Al2PAs (F-43m)
functional: GFN1-xTB (tight binding)
remark: doubtful: it includes the strain energy of another functional's geometry
energy relative to the P-4m2 order: 2.726 meV/atom

Ga2PAs (F-43m)
functional: DFT (PBEsol)
energy relative to the P-4m2 order: 1.650 meV/atom

ordered MgS0.5Se0.5 (R3m)
functional: PET-OMat-S (machine-learned potential)
energy relative to the P-4m2 order: 2.537 meV/atom